{"formula": "CH4", "sg": "I-43m", "case": "at 1 GPa", "xc": "vdW-DF-C09", "V/N [Å³/atom]": 7}
{"formula": "Mg4Sn3GeAs8", "sg": "P1", "xc": "DFT (PBEsol)", "electron band mass [m_e]": 0.06}
{"formula": "K2CaPbO4", "sg": "P2/m", "xc": "evGW@r²SCAN", "computed band gap [eV]": 3.3}
{"formula": "Li2InAlTe4", "sg": "I-4", "xc": "MS2", "computed band gap [eV]": 2.2}